Calculated properties

monoclinic ZrSSe (P2/m, no. 10), isolated sheet, 3L
functional: vdW-DF
electron band mass: 0.41 m_e

monoclinic zinc molybdenum oxide ZnMoO4 (C2/m, no. 12), N_O (site 3 of 5), site fraction 1/16
functional: HSE06
calculated widest band gap in the vicinity of the Fermi level: 2.794 eV
calculated HOMO-LUMO gap: 2.794 eV
net spin magnetic moment per cell: 1 Bohr magnetons
maximum local spin moment: 0.697 Bohr magnetons
experiment: undoped ZnMoO4 (wolframite, P2/c): band gap 3.22 eV

monoclinic magnesium silver indium selenide Mg2AgInSe4 (Cm, no. 8)
functional: PET-OMAD-S (machine-learned potential)
lowest optical phonon frequency at Γ (imaginary shown as negative): 23.53 1/cm

In5NP2Sb2 (Cm)
functional: PBEsol
cell parameter a: 7.250 Å
unit-cell edge length b: 4.194 Å
c: 17.68 Å
ρ: 5.572 g/cm³
mean nearest-neighbor separation: 2.504 Å
mean P–neighbor distance (4 nearest neighbors): 2.556 Å

monoclinic lead tin selenide Pb2SnSe3 (C2/m, no. 12)
functional: PET-OMAD-S (machine-learned potential)
formation energy per atom: -0.50 eV per atom

monoclinic zirconium cobalt nickel silicide Zr4CoNi3Si4 (Pm, no. 6)
functional: r2SCAN
formation energy per atom: -0.91 eV per atom

Sc4GaC2Sb (P-6m2), (11-20) surface, 5.0 Å film
functional: LDA
remark: doubtful: it includes the strain energy of another functional's geometry
surface energy per unit area: 1.71 J/m^2

tetragonal gold gallium selenide AuGa2Se4 (P-42m, no. 111), Ge_Ga, site fraction 1/8
functional: HSE06
substitution energy E_sub: 0.54 eV

InTe (Fm-3m), Pb substituting for In, 1 in 16
functional: LDA
substitution energy E_sub: 0.10 eV

monoclinic intermetallic Hf3NbAl8 (Cm, no. 8), Zn_Al (site 2 of 4), site fraction 1/24
functional: PET-MAD-S 1.6 (machine-learned potential)
substitution energy E_sub: 0.06 eV

Ag5F4Br (I4/m), (100) surface, 3.9 Å film
functional: HSE06
mean nearest-neighbor separation: 2.318 Å
extent of the slab's atomic coordinates along the surface normal: 3.325 Å
closest atom–atom distance: 2.206 Å

monoclinic rubidium magnesium gold telluride RbMgAuTe2 (C2/m, no. 12), neutral Rb_Au, vs. pure elements, 30 atoms/cell
functional: SG4
remark: doubtful: it includes the strain energy of another functional's geometry
formation energy E_f: -1.43 eV

Cs2PtF4Cl2 (I4/mmm), K substituting for Cs, 1 in 8
functional: MACE-MPA-0+D3(BJ) (machine-learned potential)
substitution energy E_sub: 0.26 eV

tetragonal intermetallic CaLa2Zn3 (P4/mmm, no. 123), neutral V_Ca, vs. pure elements, 24 atoms/cell
functional: r²SCAN+SOC
remark: doubtful: it includes the strain energy of another functional's geometry
formation energy E_f: 2.10 eV

monoclinic lanthanum yttrium lutetium oxide La3YLu4O12 (Pm, no. 6)
functional: PBEsol
formation energy per atom: -3.58 eV per atom

In2Ga3AlAs6 (P-4m2), Sn substituting for Ga (site 2 of 2), 1 in 6
functional: HSE06
calculated widest band gap in the vicinity of the Fermi level: 0.650 eV
calculated HOMO-LUMO gap: 0.000 eV